With TM, we obtain for IrRh₂Pt in #119 a mean density of states in a window of roughly ±0.2 eV centred on E_F of 1.302 states/eV per atom and a mean Fermi speed of 4.169 10⁵ m/s. With GAM, we obtain for Co₄Pt in #71 (fixed Co₄Ni cell) a mean density of states in a window of roughly ±0.2 eV centred on E_F of 1.026 states/eV per atom, a spin polarization ratio near the Fermi energy of -73.89 % and a maximum atom-resolved spin moment of 1.826 μ_B. With r²SCAN+SOC, we obtain for Ga2AlBSb4 in P3m1 (+1% biaxial strain in the (0001) plane) a mean density of states in a window of roughly ±0.2 eV centred on E_F of 0.034 states/eV per atom, a strain energy of 2.203 meV atom⁻¹ and an average in-plane normal stress (+ tensile, − compressive) of 1.309 GPa. With HSE, we obtain for Ti₂PtPdGa₂ in #187 (under 8 GPa pressure) a mean density of states in a window of roughly ±0.2 eV centred on E_F of 0.392 states/eV per atom. With HSE, we obtain for Zr₂Ti₂PbGa in #107 a mean density of states in a window of roughly ±0.2 eV centred on E_F of 0.514 states/eV per atom, a spin polarization ratio near the Fermi energy of 3.11 % and a maximum atom-resolved spin moment of 0.996 μ_B. With DFT-LDA, we obtain for YCuIn₅ in #123 a mean density of states in a window of roughly ±0.2 eV centred on E_F of 0.394 states/eV per atom. With WC, we obtain for Nb₂RuMo in #47 a mean density of states in a window of roughly ±0.2 eV centred on E_F of 0.777 states/eV per atom and a mean Fermi speed of 3.995 10⁵ m/s. Calculations on PdAl₂Se₄ in #121 with AM05 yield a mean density of states in a window of roughly ±0.2 eV centred on E_F of 0.602 states/eV per atom.